Simulation summary

crystal, space group, system, functional, remark, result
bare wurtzite ZnO(10-10), -, "reaction H2 → H* + H* (dissociative adsorption), 1.34 nm² cell", r2SCAN+rVV10, not checked against measurements, reactant adsorption energy (negative if bound) -0.22 eV; reaction energy from separated reactants to product at the most stable site found -0.65 eV
"hydroxylated monoclinic HfO2(-111), with 2.3 terminal OH, 2.3 bridging OH and 2.3 H2O per nm²", -, "reaction O-H* + InMe3 → O-InMe2* + CH4 (first ligand exchange), 1.31 nm² cell", RPBE//r2SCAN+rVV10, not checked against measurements; other bonds change too, adsorption energy before reaction (negative if bound) 0.33 eV
amorphous-phase Ga2O3, -, "O atom (neighbours Ga at 1.82 Å (which has 4 O), Ga at 1.83 Å (4 O), Ga at 2.18 Å (5 O); 2.43 Å from the defect) at an O vacancy (charge +2; the missing O was bonded to 3 Ga; nearest metals Ga at 1.9 Å, Ga at 2.1 Å, Ga at 2.4 Å, Ga at 3.5 Å and Ga at 3.5 Å), 1 eV broadening, energy scale calibrated to ZnO's measured peak", LAK with a full core hole on r2SCAN geometries, not checked against measurements; a learned potential made the glass, "cross section at the 1st of 3 maxima in the O K-edge NEXAFS spectrum 1.13 Mb; X-ray absorption cross-section σ at the 2nd of 3 O K-edge peaks 0.77 Mb; O K-edge XAS peak height (absolute cross section, 3rd of 3 peaks) 0.52 Mb"
ZrC, Fm-3m, "dissolved Pd, rich limits set by the pure elements or spontaneous vacancies, ignoring other compounds", PBEsol on r2SCAN geometries, the same calculation in r2SCAN missed its lab check, "equilibrium activation energy for diffusion by the C vacancy mechanism, relative to its most stable site (Zr-rich limit) 2.86 eV; equilibrium activation energy Q for diffusion via C vacancies in the C-rich limit, measured from its lowest-energy site 3.83 eV"
"Ir(111), with a quarter layer of O in fcc hollows (2×2)", -, "band of the bend of CH bonded to two C and Pt (the 5th highest in wavenumber of 6 such; one mode per cell) at the reacting site after the step Pt(MeCp)Me3 → C9H15Pt* + H* (Pt(MeCp)Me3 dissociates at a C-H bond of the ring's methyl), 1.0 nm² cell", PBEsol, not checked against measurements; the product may have lower forms, out-of-plane IR intensity per cell 0.0 km/mol
YAG (YAG), #230, "aluminum-site silver, on the 16a site with 6 O neighbours at a mean 1.92 Å", HSE06, -, "nearest-neighbour Ag–O distance, charge state -1 2.14 Å; displacement of Ag from the lattice site in charge state -1 0.00 Å; nearest-neighbour Ag–O distance, charge state -2 2.31 Å; displacement of Ag from the lattice site in charge state -2 0.01 Å"
AlI2 on Al/Co-terminated CoAl(110) in the presence of preadsorbed chlorine (6.6 × 10¹⁴ atoms/cm²), -, 0.91 nm² cell, rev-vdW-DF2, an adsorbed state may be short-lived, Bader charge on the adsorbate (net) 0.84 e; adsorbate-induced work function change 0.28 eV; highest harmonic vibrational frequency of the adsorbate 372 cm⁻¹
2H-WSe2 (P63/mmc) with a substitutional Te_Se density of 6.7×10²⁰ cm⁻³ (2.08% of the Se sublattice), -, "bulk layered crystal, periodic array of neutral dopants, at the undoped r2SCAN+rVV10 lattice, no spin-orbit coupling", LAK on r2SCAN+rVV10 geometries, not checked against measurements, "VBM shift upon doping, with host-core alignment 0.001 eV; spectral weight retained by the valence band edge 100 %; proportion of the VBM wavefunction residing on Te 0.6 %; CBM energy of the doped crystal relative to the pristine CBM, after alignment at the host cores -0.012 eV; Bloch character retained by the conduction band edge 99 %; Te contribution to the conduction band minimum 1.2 %"
amorphous-phase In2O3, -, "In atom (with a share of the trapped electrons; neighbours O at 2.21, 2.22, 2.24, 2.29 and 2.49 Å; nearest metal In at 2.99 Å; 1.98 Å from the defect) at an O vacancy with one H 2.5 Å away (charge -1; as H on metal; the missing O was bonded to 3 In; the metals nearest to the vacant site are In at 1.7 Å, In at 2.0 Å, In at 2.5 Å, In at 3.3 Å and In at 4.0 Å)", r2SCAN ΔSCF, "not checked against measurements; a learned potential made the glass; it may ionize in a larger cell; metals trap two of the electrons, and in HSE06 such forms are almost never as stable as charge +1; without the cell's charged background, about 0.2 eV higher per unit of positive charge", In 3d binding energy relative to the average for indium in the defect-free film -0.14 eV
gaseous SbH2(OSiMe3), -, name: dihydrido(trimethylsiloxo)antimony, ωB97M-V without VV10//ωB97X-D3(BJ), not checked against measurements, mean electronic polarisability at zero frequency 15.8 Å³
the reaction Mo(N(CH3)2)3(NH)* → Mo(N(CH3)2)2(NH)* + N(CH3)2* on Mo/N-terminated β-Mo2N(001), -, -, harmonic transition-state theory on r2SCAN+rVV10//rev-vdW-DF2, the same calculation in rev-vdW-DF2 missed its lab check on barriers, "log10 kf(200 °C) in s⁻¹ 4.0; log10 kf(300 °C) in s⁻¹ 5.7; log10 kf(400 °C) in s⁻¹ 7.0; log10 kb (s⁻¹ per site, unit coverages) at 300 °C 5.9"
"wurtzite ZnO alloyed with Li and Al at 16.7% and 16.7% of the cation sites, respectively", -, "stress-free, one quasi-random Zn32Li8Al8O48 cell, uniform polarization reversal through the layered hexagonal structure", r2SCAN+rVV10, -, average relative displacement of anions and cations on polarization reversal 1.204 Å; effective charge per anion over the polarization reversal path -2.01 e
silicon, -, "complex formed by a substitutional germanium dopant and a copper interstitial defect, charge 0, spin 1/2, about C2v symmetry, nucleus: Si with 4 Si at 2.36 to 2.39 Å and 1 Cu at 2.71 Å, 2.71 Å from the atom with the most spin", PBEsol on HSE06 geometries, probably depends on the cell's size; the isotropic part lacks core polarization, isotropic part of the ²⁹Si hyperfine tensor -24.4 MHz; ²⁹Si anisotropic hyperfine parameter b (with A∥ = a + 2b) -0.09 MHz
Q³ α-cristobalite SiO2(101) surface (4.9 SiOH nm⁻²), -, "band of the O-H stretch of hydrogen-bonded OH bonded to Ta (one mode per cell) at the reacting site after the step Ta-O-H* + HfCl4 → Ta-O-HfCl3* + HCl (earlier: TaCl5 binds at O-H and loses Cl as HCl, then H2O replaces the grafted group's Cl with OH, releasing HCl (four times)), 1.6 nm² cell", PBEsol, the product may have lower forms, average interatomic distance in the bonds that stretch 0.999 Å
otherwise H-passivated 4H-SiC(11-20), -, "reaction C2H2(g) → C2H2* (addition to dangling bonds; one C atom bonds to each site) at two top atoms that face each other across a trough (bare Si and bare C), 1.07 nm² cell", r2SCAN+rVV10, -, bond distance of the new C-Si bond in the product state 1.87 Å; C-C bond length of the newly formed bond in the product 1.51 Å
"In-Ga-Zn oxide (amorphous, 1:3:6 metal atomic ratio)", -, "7 In atoms, defect-free, quenched sample 6", r2SCAN, not checked against measurements; a learned potential made the glass, mean initial-state ΔEB(In 1s) for the 4 sites with In–O coordination number 5 (zero at the mean of all In sites) 0.14 eV; mean initial-state ΔEB(In 1s) for the 3 sites with In–O coordination number 6 (zero at the mean of all In sites) -0.18 eV
the gas-phase dissociative electron attachment e⁻ + Cu(acac)(NH3) → Cu(NH3)⁻ (as loosely held pieces) + acac, -, acac: acetylacetonato, PBE0-D3(BJ)//ωB97X-D3(BJ), not checked against measurements, thermochemical threshold Eth(0 K) 3.08 eV
hydroxylated anatase TiO2(001) (4.7 terminal OH nm⁻²), -, "reaction O-H* + O-Ti(OtBu)3* → (O)2Ti(OtBu)2* + tBuOH (later ligand exchange; following O-H* + Ti(OtBu)4 → O-Ti(OtBu)3* + tBuOH; the grafted Ti is bonded to one O and one OH of the surface), 1.28 nm² cell", transition-state theory on rev-vdW-DF2//r2SCAN+rVV10, r2SCAN+rVV10 missed its lab check on barriers; the products lie above the transition state, log10[k(100 °C)/s⁻¹] 11.1; log10[k(200 °C)/s⁻¹] 11.4; log10[k(300 °C)/s⁻¹] 11.7; log10[k(400 °C)/s⁻¹] 11.9
the reaction HCOOH* → HCOO* + H* on Ru(0001) precovered with 1.3 dmpd per nm², -, "1.59 nm² cell, dmpd: 2,4-dimethylpentadienyl", RPBE//rev-vdW-DF2, -, activation energy from the adsorbed reactant 0.26 eV; reverse Ea relative to isolated adsorbed products 1.16 eV
α-alumina, #167, "oxygen-site tellurium, net spin 0 μB at charge +4 and 1 μB at charge +3", HSE06, "it has rearranged away from the named sites; one charge is never the lowest (negative U); an unsure charge correction; such barriers missed their lab check, and real ones can be far lower", "non-radiative electron-capture barrier by Marcus theory, starting from charge state +4 1.58 eV; classical h⁺ capture barrier (CCD curve crossing, q_initial = +3) 0.66 eV; Marcus-theory energy barrier to hole capture, initial charge +3 0.53 eV"
amorphous oxide of In and Zn in the atomic ratio 2:1, -, "In atom (neighbours O at 2.11, 2.13, 2.21, 2.25, 2.28 and 2.28 Å; nearest metal In at 3.26 Å; 2.57 Å from the defect) at interstitial H (charge +1; as a hydroxyl; nearest metals Zn at 2.5 Å, In at 2.6 Å, In at 2.6 Å, Zn at 2.7 Å and In at 2.8 Å)", LAK ΔSCF on r2SCAN geometries, "not checked against measurements; a learned potential made the glass; without the cell's charged background, about 0.2 eV higher per unit of positive charge", In 3d binding energy relative to the average for indium in the defect-free film -0.03 eV
a single Na adatom on Zn(0001), -, -, r2SCAN+rVV10, -, d_min(adatom–Zn) at the lowest-energy adsorption site 2.91 Å; had at the global-minimum site (zero at the clean surface's outermost atom) 2.33 Å; atoms-in-molecules (AIM) charge at the lowest-energy site 0.85 e; absolute Hirshfeld spin moment of the adatom at its most stable site 0.00 Bohr magnetons
Cr on Mo's site beside an adatom of H in free-standing monolayer 2H-MoTe2, -, -, rev-vdW-DF2, the same atoms are lower as another defect; such values missed their lab check, ε(-/2-) − Ev 1.65 eV; Ec − ε(-/2-) -0.54 eV; (-1/-2) transition level referenced to vacuum -3.43 eV
hexagonal Ta5N6, #193, Na_i migration, r2SCAN, -, "Bader charge on Na in the most stable configuration 0.82 e; magnetic moment of Na in the lowest-energy state 0 Bohr magnetons; defect-induced volume change upon relaxation, lowest-energy state 5.8 Å³; shortest Na–N interatomic distance in the most stable configuration 2.21 Å"